Crystal  Space group  System  Theory  Remark  Activation energy for vacancy-mediated diffusion at equilibrium, referenced to the most stable site [eV]
Re  P63/mmc, hexagonal  Sn solute  RPBE on r2SCAN geometries  the same calculation in r2SCAN missed its lab check on differences between solutes  4.48
W  Im-3m, cubic  Rh solute  PBEsol on r2SCAN geometries  the same calculation in r2SCAN missed its lab check on differences between solutes  4.50